crystal & space group & observed & theory & bulk elastic modulus [GPa] \\
\hline
Cs3RbRhO4 & Cm, No. 8 & - & MACE-MPA-0 (machine-learned potential) & 22 \\
SnBiSbTe4 & P2/m & - & rVV10 & 35 \\
MnPd2Au & P4/mmm, No. 123 & - & r²SCAN & 157 \\
MgZn3Se2Te2 & Cm, No. 8 & - & GGA-PBEsol & 51 \\
In2Al2PAs3 & Cmm2 & - & r²SCAN & 70 \\
CrRh4 & I4/m, No. 87 & - & GGA-PBEsol & 259 \\
HgZn3Te4 & Pmm2, No. 25 & - & r²SCAN & 47 \\
CaSiO3 & Cmcm, No. 63 & CaSiO3 (perovskite, Pm-3m): bulk modulus = 232 GPa (X-ray diffraction compression) & B3LYP & 200 \\
ZrTiMoPd & F-43m, No. 216 & - & GGA-PBEsol & 175 \\
AgCu9 & P4/m, No. 83 & - & GGA-PBEsol & 161 \\
AuAgCuIn3 & C2/m & - & MACE-MPA-0 (machine-learned potential) & 62 \\
Cd2SPo & I-42d, No. 122 & - & WC & 48 \\